Calculations on the reaction O-SiH2(NHtBu)* + iPrOH → O-SiH2(OiPr)* + tBuNH2 (co-reactant's ligand exchange; following O-H* + SiH2(NHtBu)2 → O-SiH2(NHtBu)* + tBuNH2; the grafted Si is bonded to one O of the surface) on α-cristobalite SiO$_{2}$(101) with a single-silanol surface concentration of 4.9 × 10¹⁴ cm⁻² (lateral cell size 1.63 nm²) with HSE06-D3(BJ)//r2SCAN+rVV10 with a ωB97M-V cluster correction (remark: r2SCAN+rVV10 missed its lab check on barriers; a higher saddle may lie on the way) yield a ΔE‡ relative to the adsorbed reactants of 0.83 eV and an E(TS) − E(separated reactants) of -0.07 eV.
With RPBE//r2SCAN+rVV10, we obtain for the reaction SiCl4(g) → SiCl3* + Cl* (dissociative adsorption) at neighbouring atoms of two dimers in one row (bare Si and bare Si) on otherwise hydrogen-covered silicon (001)-(2×1) surface (lateral cell area of 2.36 nm²) (remark: r2SCAN+rVV10 missed its lab check on barriers) an activation energy with respect to the adsorbed reactant of 0.54 eV, an apparent barrier referenced to separated reactants of 0.81 eV, a reverse barrier (largest rise from a minimum to a saddle) of 2.61 eV and an overall barrier height, largest energy difference between any state and a later, higher one of 0.81 eV.